Calculated properties

At the r²SCAN level, In₅Mg (space group P4/mmm, tetragonal) shows a mean Mg Bader volume of 8.7 Å³ and a mean In Bader volume of 28.5 Å³.

According to r²SCAN, F₆HgInLi (space group P4₂nm, tetragonal) has a mean Li Bader volume of 3.2 Å³, a mean Hg Bader volume of 18.1 Å³, a mean In Bader volume of 11.3 Å³ and a mean F Bader volume of 15.1 Å³.

At the r²SCAN level, NbW (space group Cmmm, orthorhombic) shows a mean Nb Bader volume of 14.9 Å³ and a mean W Bader volume of 18.6 Å³.

According to r²SCAN, AgNbPd₆ (space group P4/mmm, tetragonal) has a mean Nb Bader volume of 12.4 Å³, a mean Pd Bader volume of 15.9 Å³ and a mean Ag Bader volume of 15.5 Å³.

According to r2SCAN+U, O₁₀SrV₄ (space group P-1, triclinic) has a mean Sr Bader volume of 17.6 Å³, a mean V Bader volume of 6.9 Å³ and a mean O Bader volume of 14.3 Å³.

At the r²SCAN level, PdPt₄Sb₂ (space group P4/mmm, tetragonal) shows a mean Pd Bader volume of 15.1 Å³, a mean Pt Bader volume of 19.0 Å³ and a mean Sb Bader volume of 16.3 Å³.

At the r²SCAN level, AgCeGe (space group P6₃mc, hexagonal) shows a mean Ce Bader volume of 21.8 Å³, a mean Ag Bader volume of 22.5 Å³ and a mean Ge Bader volume of 25.1 Å³.

At the r2SCAN+rVV10 level, Ac₂Rb₃S₆Y (space group C2/m, monoclinic) shows a mean Rb Bader volume of 28.6 Å³, a mean Y Bader volume of 15.1 Å³, a mean Ac Bader volume of 25.1 Å³ and a mean S Bader volume of 36.1 Å³.

At the r²SCAN level, Co2FeAl (space group Fm-3m) shows a mean Co Bader volume of 14.6 Å³, a mean Fe Bader volume of 10.9 Å³ and a mean Al Bader volume of 5.3 Å³.

At the r²SCAN level, Pt12Cu3Al (space group P4/mmm) shows a mean Pt Bader volume of 16.5 Å³, a mean Cu Bader volume of 9.9 Å³ and a mean Al Bader volume of 4.8 Å³.

At the r²SCAN level, ordered Hf₀.₂₅Zr₀.₇₅Pd₃ (space group P4/mmm, tetragonal) shows a mean Hf Bader volume of 12.4 Å³, a mean Zr Bader volume of 12.5 Å³ and a mean Pd Bader volume of 17.1 Å³.

At the r²SCAN level, BaGa₄Pd (space group Pmma, orthorhombic) shows a mean Ba Bader volume of 27.9 Å³, a mean Pd Bader volume of 20.6 Å³ and a mean Ga Bader volume of 20.4 Å³.

According to r²SCAN, AgScYZn (space group F-43m, cubic) has a mean Y Bader volume of 16.4 Å³, a mean Sc Bader volume of 13.2 Å³, a mean Ag Bader volume of 29.5 Å³ and a mean Zn Bader volume of 26.4 Å³.

According to r2SCAN+U, Fe₂H₃KMo₂O₁₀ (space group C2/m, monoclinic) has a mean K Bader volume of 18.6 Å³, a mean Fe Bader volume of 9.9 Å³, a mean Mo Bader volume of 10.9 Å³, a mean O Bader volume of 15.8 Å³ and a mean H Bader volume of 1.7 Å³.

According to r2SCAN+U, Fr2KPuBr6 (space group Fm-3m) has a mean Fr Bader volume of 50.9 Å³, a mean K Bader volume of 20.1 Å³, a mean Pu Bader volume of 21.0 Å³ and a mean Br Bader volume of 46.1 Å³.

At the r2SCAN+rVV10 level, NpRb₂Sc₂Se₆ (space group C2/m, monoclinic) shows a mean Rb Bader volume of 28.8 Å³, a mean Sc Bader volume of 10.9 Å³, a mean Np Bader volume of 20.0 Å³ and a mean Se Bader volume of 36.9 Å³.